Computed values

Formula	Symmetry	Functional	VB1–VB2 splitting [eV]
RbKPtS2	Imm2	r²SCAN+rVV10	0.97
C8H16FeN4Na2O4S2	P21/c	r²SCAN+rVV10	0.00
AuOF	#148	r²SCAN	0.00
P-gold monobromide	-	r²SCAN+rVV10	0.00
In2GeSe	#122	r²SCAN+rVV10	0.00
PtInF7	#14	r²SCAN	0.00
PrPmO2S	P3m1	r²SCAN	0.00
Ba3ZnO4	#167	r²SCAN	0.00
K3InC12O12F18	#147	r²SCAN	0.00
Ga7AlSb8	#216	r²SCAN+rVV10	0.00
Cs3Sn2GeBr9	#164	r²SCAN+rVV10	2.74
K3Y3TiS8	#166	r²SCAN+rVV10	0.00
PZT 50/50 (Pb2ZrTiO6)	#6	r²SCAN	0.00
potassium orthogermanate (K4GeO4)	#2	r²SCAN	0.01
AcMgGeCl	#166	r²SCAN+rVV10	0.00
lanthanum tantalum oxynitride (LaTaON2)	#26	r²SCAN	0.00